With r²SCAN, we obtain for cubic W<sub>6</sub>SnPb (Pm-3, cubic) (1/1 SL) a V/N of 17.0 Å³/atom.